First-principles data

Compound & Space group & System & Method & Remark & Result & observed \\
\hline
tetragonal MnPtCoPd & #99 & - & WC & not the ground state & DOS within ~0.2 eV of E$_{F}$ 0.848 states/eV per atom; average v$_{F}$ 3.203 10⁵ m/s; spin polarisation near the Fermi level -59.55 %; maximum atom-resolved spin moment 3.650 Bohr magnetons & - \\
cubic tetrairon nitride & #221 & fixed V$_{4}$N cell & PBEsol & - & DOS within ~0.2 eV of E$_{F}$ 0.949 states/eV per atom; spin polarisation near the Fermi level -68.53 %; maximum atom-resolved spin moment 2.964 Bohr magnetons & unstrained Fe4N (γ', Pm-3m): ordered moment 2.01 μB (for Fe, Fe(II) face-centre site, neutron or hyperfine field) \\
trigonal TaMoS$_{3}$Se & #156 & - & r2SCAN+rVV10 & - & DOS within ~0.2 eV of E$_{F}$ 0.407 states/eV per atom & - \\
tetragonal Fe$_{3}$CoPdNi & #99 & - & PBE & - & DOS within ~0.2 eV of E$_{F}$ 0.954 states/eV per atom; spin polarisation near the Fermi level -68.26 %; maximum atom-resolved spin moment 2.881 Bohr magnetons & - \\
tetragonal CaZrPd$_{6}$B & #99 & - & PBE & doubtful & DOS within ~0.2 eV of E$_{F}$ 0.297 states/eV per atom & - \\
AgInBi2 & Immm & +2% biaxial strain in the (001) plane & PBE & - & DOS within ~0.2 eV of E$_{F}$ 0.524 states/eV per atom; average v$_{F}$ 7.997 10⁵ m/s; mean in-plane stress σ$_{∥}$ (positive = tensile) 0.886 GPa & - \\
L12 Pd$_{3}$Mn & #221 & - & PBEsol & - & DOS within ~0.2 eV of E$_{F}$ 0.946 states/eV per atom; spin polarisation near the Fermi level -14.40 %; maximum atom-resolved spin moment 4.108 Bohr magnetons & Pd3Mn (long-period Cu3Au-type superlattice, I4/mmm): ordered moment 4.1 μB (powder, for Mn, neutron diffraction) \\
RuRh & C2 & at 16 GPa & PBEsol & - & DOS within ~0.2 eV of E$_{F}$ 0.876 states/eV per atom & - \\
orthorhombic W$_{5}$Co & #65 & - & LDA & - & DOS within ~0.2 eV of E$_{F}$ 0.968 states/eV per atom; spin polarisation near the Fermi level -17.80 %; maximum atom-resolved spin moment 1.032 Bohr magnetons & - \\
orthorhombic Au$_{2}$PbPSb & #38 & +3.6% axial strain in the [010] direction & r2SCAN & - & DOS within ~0.2 eV of E$_{F}$ 0.354 states/eV per atom & - \\
Ir3Pb & Pm-3m & - & AM05 & - & DOS within ~0.2 eV of E$_{F}$ 1.283 states/eV per atom & - \\
ZrCuPb & P63/mmc & +1.2% biaxial strain in the (0001) plane & rev-vdW-DF2 & - & DOS within ~0.2 eV of E$_{F}$ 0.407 states/eV per atom & - \\
rhombohedral HfAlC$_{2}$ & #166 & - & optB88-vdW & - & DOS within ~0.2 eV of E$_{F}$ 0.544 states/eV per atom; average v$_{F}$ 4.458 10⁵ m/s & - \\
HfTaSe$_{2}$Te$_{2}$ & - & two-dimensional (2D) nanosheet, +2% uniaxial strain along the shortest lattice vector & PBE & - & DOS within ~0.2 eV of E$_{F}$ 0.470 states/eV per atom & - \\
trigonal Ni$_{2}$Au$_{2}$In$_{3}$Sn$_{3}$ & #156 & - & PBE & - & DOS within ~0.2 eV of E$_{F}$ 0.328 states/eV per atom & - \\
hexagonal silicon carbide & #194 & - & PBEsol & - & DOS within ~0.2 eV of E$_{F}$ 0.117 states/eV per atom; energy relative to the P3m1 phase 707.9 meV/atom & - \\